Simulation summary

- WMo₃S₈, freestanding sheet: optB86b-vdW (remark: doubtful: it includes the strain energy of another functional's geometry) energy of mixing from WS2 and MoS2 as such sheets -1.628 meV/atom